DFT results

With rVV10, we obtain for ordered TiBr2.5I0.5 in Amm2 a ΔHf of -1.5 eV per atom.
Calculations on Cd7MgSeTe7 in R3m with r²SCAN yield a ΔHf of -0.6 eV per atom.
With LDA, we obtain for Ti4AlC2N3 in R3m (remark: doubtful: it includes the strain energy of another functional's geometry) a ΔHf of -1.7 eV per atom.
Calculations on LaNiO6Cl in P312 with BLYP (remark: not the ground state; doubtful) yield a ΔHf of -1.0 eV per atom.
Calculations on V2W4C3N3 in P3m1 with r²SCAN yield a ΔHf of -0.5 eV per atom.
Calculations on NaBrF in I4/mmm with HSE06 yield a ΔHf of -1.8 eV per atom.
With HSE06, we obtain for Pb3Ge3S2Se4 in P-3m1 a ΔHf of -0.3 eV per atom.
Calculations on Ba2AlSnP in P21/m with r²SCAN yield a ΔHf of -0.9 eV per atom.